Calculated properties

* reaction SiHClBr2(g) → SiClBr2(g) + H(g): CCSD(T)//ωB97X-D3(BJ) (remark: not checked against measurements) ΔE_diss(0 K) 3.82 eV
* low-density amorphous structure of InGaZnO4 at 5.24 grams per cubic centimetre, H atom (neighbours Zn at 1.54 Å (which has 3 O), In at 2.31 Å (6 O); nearest O at 2.47 and 2.55 Å) at an O vacancy holding one H (charge 0; as H on metal; the missing O was bonded to 2 In and 1 Zn; nearest metals In at 1.8 Å, In at 1.9 Å, Zn at 2.2 Å, Zn at 2.5 Å and In at 3.5 Å): HSE06 on r²SCAN geometries (remark: a learned potential made the glass; this form is never the stable one in HSE06) s-projected atomic spin population (PAW sphere) 0.002 electrons
* amorphous Ga2O3, Ga atom (neighbours O at 1.88, 1.91, 1.97 and 2.35 Å; H at 1.54 Å; nearest metal Ga at 3.08 Å; 1.54 Å from the defect) at an O vacancy holding one H (charge -1; as H on metal; the missing O was bonded to 3 Ga; nearest metals Ga at 1.7 Å, Ga at 1.9 Å, Ga at 2.3 Å, Ga at 3.4 Å and Ga at 3.6 Å): LAK on r²SCAN geometries (remark: such values missed their lab check; a learned potential made the glass; metals trap two of the electrons, and in HSE06 such forms are almost never as stable as charge +1; the sign means little, as η is near 1) ⁷¹Ga NMR quadrupolar coupling parameter C_Q -32.3 MHz, quadrupolar asymmetry 0.91
* amorphous In-Ga-Zn-O (In:Ga:Zn = 2:3:1), O atom (neighbours Ga at 1.86 Å (which has 4 O), Ga at 2.04 Å (4 O), Zn at 2.13 Å (4 O), In at 2.20 Å (6 O); 2.71 Å from the defect) at an O vacancy holding two H (charge 0; as two H on metals; the missing O was bonded to 1 In and 2 Ga; nearest metals Ga at 1.8 Å, In at 2.1 Å, Ga at 2.5 Å, Zn at 3.3 Å and Ga at 3.4 Å): r²SCAN ΔSCF (remark: not checked against measurements; a learned potential made the glass) O 1s core-level shift (CLS) from the mean O binding energy in the pristine film 0.07 eV
* Σ7 (321)[-111] symmetric tilt grain boundary in rock-salt TaC: r2SCAN min. C-C interatomic distance, d_min 1.41 Å, nearest-neighbor C-Ta distance (shortest) 2.07 Å, min. Ta-Ta interatomic distance, d_min 2.81 Å
* first transition state (TS1) for HF2⁻ attack on SiH3-SnH3 (a cluster representing SiGeSn) leading to Si–Sn bond rupture in water, 3 further explicit waters, etchant at 1 mol/L, associative path; at this point: Si-F forms: ωB97M-V/SMD//B3LYP-D4 Wiberg bond index (WBI) for the Si-Sn bond to the departing group 0.91, IAO charge on the central Si atom 0.48 e, IAO atomic charge on the departing Sn atom 0.39 e, Si-F Wiberg bond order (forming bond) 0.14
* Ta (space group Im-3m), free-standing 1.17 nm thick (110) film, 5 atomic layers, with 6.5 N atoms/nm² adsorbed in an ordered layer on the top face: RPBE on rescaled r²SCAN geometries (remark: this method missed its lab check on elements' work functions) (Φ_top + Φ_bottom)/2 4.55 eV
* amorphous Ta2O5 with 4.7 OH/nm², reaction O-H* + Hf(NO3)4 → O-Hf(NO3)3* + HNO3, lateral cell area: 1.27 nm²: rev-vdW-DF2//r²SCAN+rVV10 (remark: r2SCAN+rVV10 missed its lab check on barriers; one patch of a glass that a learned potential made; the saddle may be that of another motion; the slab has a lower form) Ea from the adsorbed state 1.24 eV, TS energy relative to separated reactants -0.79 eV
* θ-dinickel silicide (space group No. 194), r²SCAN geometry: PBEsol + Boltzmann transport with a constant mean free path (remark: the same calculation in r2SCAN missed its lab check; the lattice has imaginary phonons at 295 K in one or more functionals) ordinary Hall coefficient R0 at 295 K in a weak field parallel to a (negative for electron-like carriers) 0.489 ×10⁻¹⁰ m³/C, normal Hall coefficient at 295 K in a weak magnetic field parallel to c (negative for n-type conduction) 0.941 ×10⁻¹⁰ m³/C, ordinary Hall effect (OHE) coefficient averaged over orientations at 295 K (weak field, negative for electrons) 0.639 ×10⁻¹⁰ m³/C
* H elimination from adsorbed cyclo[C(CHCH3)CCHCHCH] to adsorbed cyclo[C(CCH3)CCHCHCH] plus adsorbed H on the Si-terminated NiSi2(111) surface: harmonic transition-state theory on optB88-vdW//rev-vdW-DF2 (remark: the same calculation in rev-vdW-DF2 missed its lab check on barriers) 200 °C forward rate constant, log10(k/s⁻¹) 1.8, 300 °C forward rate constant, log10(k/s⁻¹) 3.8, 400 °C forward rate constant, log10(k/s⁻¹) 5.3, lg(k_rev/s⁻¹) at 300 °C, site-normalised, unit coverages 6.1
* bare monoclinic HfO2(001) substrate, ordered monolayer of the alcohol C12H26O (R-OH → RO* + H*, R = dodecyl, H* on a surface anion): BEEF-vdW on rev-vdW-DF2 geometries (remark: this kind of calculation missed its lab check; at one density or more, includes a rearrangement of the surface) surface density that minimises the energy per molecule, of the two values 2.53 and 3.79 2.53 molecules/nm²
* transition state for the gas-phase silylation reaction IrCl3 + Si2H6 → Ir(SiH3)Cl2 + SiH3Cl, via the spin-triplet route: ωB97X-D3(BJ) absolute value of the imaginary frequency 232 cm⁻¹, Ir···H separation in the additional bonding contact between the reactants 1.65 Å, MBO of the extra Ir–H bond between the two reactants 0.54, Hirshfeld group charge Q of the atoms originating from the first reactant -0.22 e, sum of atomic spin populations over the first reactant 1.34
* TaN(001)/a-HfO2/TaN(001) stack with 4.8 extra O atoms per nm², Ta atom (bonded to 6 N at 2.14 to 2.32 Å and 1 Ta at 2.75 Å; 2.3 Å into the electrode from the electrode's outer plane) in a stack: r²SCAN ΔSCF (remark: atoms' shifts narrowly missed their lab check; one small model of the interface; the stack has a lower, rebuilt form) Ta 4f core-level shift relative to the free TaF5 molecule (solid BE from EF, molecular BE from E_vac) -11.94 eV, Ta 4f core-level shift (CLS) with respect to the mean line inside the electrode -0.08 eV
* atomic Si on the Al-terminated RuAl(100) surface, 1.4 Si atoms/nm², most stable site: rev-vdW-DF2 maximum host-atom displacement Δr_max 0.12 Å, E_strain(host) 0.28 eV
* Mg-Si codoped zincblende GaN with 25% and 25% of the cations replaced, respectively, fully relaxed, single Ga24Mg12Si12N48 SQS: r²SCAN+rVV10 effective coordination of Ga atoms 3.8, mean bond length around Ga 1.939 Å, effective coordination of Si atoms 3.9, mean bond length around Si 1.768 Å, effective coordination of Mg atoms 3.9, mean bond length around Mg 2.026 Å
* gallium(III) arsenide, N–vacancy complex (N_As–V_As), charge state +1: r2SCAN (remark: such values missed their lab check; one k-point can split like atoms by about 0.3 eV) As 3d initial-state CLS (binding-energy scale, perfect-crystal reference) of one atom at a distance of 5.9 Å from the defect centre 0.18 eV
* aqueous [In(H2P2O7)(H2O)5]⁺, octahedral, singlet, ligand bound by 1 phosphoryl O, protonated at phosphoryl O ×2; ligand, in any protonation state: pyrophosphate: ωB97M-V/SMD//B3LYP-D4 with no outer waters highest occupied molecular orbital (HOMO) energy -10.852 eV, orbital energy of the possibly diffuse LUMO 0.010 eV, Gibbs energy of solvation in a continuum solvent -647.5 kJ mol⁻¹, total dipole moment (COM origin) 34.51 D
* splitting of chemisorbed SiH2F2 into adsorbed SiH2F and a fluorine adatom on Si-terminated CoSi2(111): r²SCAN+rVV10//rev-vdW-DF2 (remark: the same calculation in rev-vdW-DF2 missed its lab check) intrinsic activation energy of the surface step, from the adsorbed reactant 0.85 eV, apparent activation barrier, referenced to the gas-phase reactant 0.62 eV
* bare NiSi(010) slab (Miller indices referred to the Pnma cell with b shortest), etch step XeF2(g) → 2 F (each on 1 Si) + Xe (on 1 Ni) (XeF2 breaking its Xe-F bond), lateral cell area of 1.13 nm²: r²SCAN+rVV10 (remark: the surface is metastable, as it has a lower form) change in zero-point energy from the separated reactants to the product 0.05 eV
* Cu(P(CH3)3) adsorbed on Al-terminated θ-CuAl2(001) precovered with 10.9 Al per nm², simulation cell of 1.46 nm² in the surface plane: rev-vdW-DF2 minimum adsorbate–surface Cu–Al distance 2.51 Å, internal Cu-P bond length of the adsorbate 2.27 Å, internal C-P bond length of the adsorbate 1.83 Å
* amorphous SiO2 with 4.1 OH per nm², dichlorobis(cyclopentadienyl)hafnium adsorbed on a full inhibitor layer of bis(dimethylamino)dimethylsilane (bound by SiMe2(NMe2)2 + H* → SiC4H12N* + C2H7N; 2.1 per nm²), 1.45 nm² cell: r²SCAN+rVV10 (remark: not checked against measurements; one patch of a glass that a learned potential made; the slab has a lower form) adsorption energy for molecular (undissociated) adsorption, negative if favorable -0.86 eV
* BHOC(CH3)(CHC(CH3)(O))(a) → BOC(CH3)(CHC(CH3)(O))(a) + H(a) on molybdenum(110): harmonic transition-state theory on RPBE//rev-vdW-DF2 200 °C forward rate constant, log10(k/s⁻¹) 10.9, 300 °C forward rate constant, log10(k/s⁻¹) 11.4, 400 °C forward rate constant, log10(k/s⁻¹) 11.7, lg(k_rev/s⁻¹) at 300 °C, site-normalised, unit coverages 11.2
* bimolecular gas-phase abstraction step H + ZrCl4 → ZrCl3 + HCl: transition-state theory with Eckart tunneling on PW6B95-D3(BJ)//ωB97X-D3(BJ) (remark: not checked against measurements) log₁₀ of the rate coefficient in cm³ molecule⁻¹ s⁻¹ at 100 °C in the high-pressure limit -16.3, log₁₀ of the rate coefficient in cm³ molecule⁻¹ s⁻¹ at 200 °C in the high-pressure limit -14.9, log₁₀ of the rate coefficient in cm³ molecule⁻¹ s⁻¹ at 300 °C in the high-pressure limit -14.0, log₁₀ of the rate coefficient in cm³ molecule⁻¹ s⁻¹ at 400 °C in the high-pressure limit -13.3
* Cu (space group Fm-3m), adsorbed atomic H on the (111) surface, unreconstructed, with the B step (close-packed, with a triangular microfacet), on the vicinal (332) surface with terraces 11.7 Å wide, one H per 7.6 Å of step, with H at the step, in an hcp hollow, bonded to 1 Cu of the step's edge and 2 Cu of the terrace: PBEsol (remark: not checked against measurements; sensitive to the k-mesh) relative energy ΔE with respect to the most favorable terrace site -0.03 eV